ZnO (P63mc) with Nb on 1.39% of the Zn sites (5.9×10²⁰ cm⁻³), periodic array of neutral dopants, at the undoped r2SCAN lattice, site symmetry m; r2SCAN meta-GGA (remark: the same calculation in HSE06 missed its lab check; another form is close in energy, and other methods may prefer it); change in the electron optical mass on including SOC (rigid bands of the undoped host filled with as many electrons) 0.0 %
Zn2SnO4 (P4122) with Cl on 6.25% of the O sites (3.1×10²¹ cm⁻³), periodic array of neutral dopants, site beside 3 Zn and 1 Sn, at the undoped r2SCAN lattice; r2SCAN meta-GGA (remark: the same calculation in HSE06 missed its lab check); change in the electron optical mass on including SOC (rigid bands of the undoped host filled with as many electrons) 0.0 %
SiGe (F-43m) with Zn on 3.12% of the Ge sites (7.3×10²⁰ cm⁻³), ordered alloy, periodic array of neutral dopants, at the undoped r2SCAN lattice; r2SCAN meta-GGA (remark: the same calculation in HSE06 missed its lab check); spin-orbit-induced change in the Drude effective mass of the dopant-free host with the same number of holes in rigid bands 5 %